First-principles data

Crystal & Symmetry & System & Method & Remark & net magnetic moment μ [Bohr magnetons per atom] \\
\hline
Co$_3$Pd & Imm2 & -2.4% equibiaxial strain in (010) & GGA-PBEsol & - & 1.35 \\
o-lithium manganese(III) oxide & - & +1.5% equibiaxial strain in (010) & LAK & - & 0.00 \\
CoO$_{16}$P$_4$V$_3$ & Pm & - & r²SCAN & - & 0.00 \\
GeMnSSe & Pmn2$_1$ & - & rev-vdW-DF2 & - & 1.22 \\
Mn$_2$SSe & P$\bar{6}$m2 & - & LAK & - & 0.00 \\
AsCu$_2$Mn$_2$Sb & P4mm & - & GGA-PBE & not the ground state & 0.70 \\
vanadium(III) oxychloride & Pmmn & -0.8% equibiaxial strain in (001) & r²SCAN+D3(BJ) & - & 0.67 \\
CoNi$_5$O$_6$ & P$\bar{3}$m1 & ε$_{biax}$ = +2.4% in the (0001) plane, all other strains zero & GGA-PBEsol & - & 0.08 \\
CoFe$_{14}$Ni & Cmmm & -1.5% equibiaxial strain in (001) & GGA-PBE & - & 2.26 \\
Co$_2$GeZn & Fm$\bar{3}$m & lattice parameters set to FeCo$_2$Ge values & PW91 & - & 0.09 \\
Ag$_2$TmY & Fm$\bar{3}$m & - & PW91 & - & 0.32 \\
CoNiCu2 & P3m1 & -0.8% biaxial strain in the (0001) plane & GGA-PBEsol & - & 0.45 \\
Mn$_2$OSe & P$\bar{6}$m2 & under an applied pressure of 6 GPa & GGA-PBE & doubtful & 1.61 \\
AgCoF$_6$K$_2$ & Fm$\bar{3}$m & +1% equibiaxial strain in (001) & GGA-PBE & doubtful: the cells may differ in a second way, such as a distortion that only some of them made, so their differences needn't come from the stated change & 0.31 \\
Nb$_3$O$_{13}$Pt$_4$V & R3m & - & PBE+U & - & 0.05 \\
Ca$_2$FeIn$_2$O$_6$ & C2/m & - & PBE+U & - & 0.00 \\
chromium sulfide bromide & - & nanosheet, -2.4% in-plane uniaxial strain perpendicular to the shortest lattice vector & PBEsol+U & - & 1.00 \\
ReW2TaS8 & P-6m2 & - & PBE+D3(BJ) & - & 0.05 \\
RhCo & R-3m & at 4.5 GPa & GGA-PBE & - & 1.04 \\
Cr$_3$N$_4$Nb & P4/mmm & lattice parameters set to Ti$_3$NbN$_4$ values & GGA-PBE & doubtful & 0.66 \\
AlFePtRh & Pmmm & under an applied pressure of 3 GPa & optB88-vdW & - & 0.95 \\
Co$_3$Ir & R$\bar{3}$m & - & GGA-PBEsol & - & 1.28 \\
Rb3Mn2VO8 & P-3m1 & - & PBE+U & - & 0.43 \\
AgInO$_6$V$_2$ & P4/mmm & under an applied pressure of 8 GPa & GGA-PBEsol & doubtful & 0.05 \\